DFT results

Formula	Space group	Case	Theory	Remark	Result
BaAgSeF	P4/nmm	electrons	HSE06+SOC	-	S (600 K, doping 1e+18 cm⁻³) -442 uV/K; S (600 K, doping 1e+19 cm⁻³) -249 uV/K; S (600 K, doping 1e+20 cm⁻³) -92 uV/K
t-zirconium dioxide	-	holes	r²SCAN+SOC	-	S (600 K, doping 1e+18 cm⁻³) 856 uV/K; S (600 K, doping 1e+19 cm⁻³) 658 uV/K; S (600 K, doping 1e+20 cm⁻³) 460 uV/K; S (600 K, doping 1e+21 cm⁻³) 266 uV/K
BiAlO3	Pmc21	holes	r²SCAN+SOC	-	S (600 K, doping 1e+18 cm⁻³) 578 uV/K; S (600 K, doping 1e+19 cm⁻³) 382 uV/K; S (600 K, doping 1e+20 cm⁻³) 204 uV/K; S (600 K, doping 1e+21 cm⁻³) 120 uV/K
Ba2MgBiSb	Cmc21	electrons	r²SCAN+SOC	The undoped crystal's own electrons and holes change the coefficient by 10 μV/K or more up to 10¹⁸ per cm³ at 900 K, and the second set's often at heavier doping and lower temperature too. Those values hang on the gap, and on giving electrons and holes the same relaxation time. r2SCAN usually makes a gap too narrow. HSE06 gives these bands a gap of 0.82 eV	S (600 K, doping 1e+18 cm⁻³) -493 uV/K; S (600 K, doping 1e+19 cm⁻³) -299 uV/K; S (600 K, doping 1e+20 cm⁻³) -132 uV/K; S (600 K, doping 1e+21 cm⁻³) -53 uV/K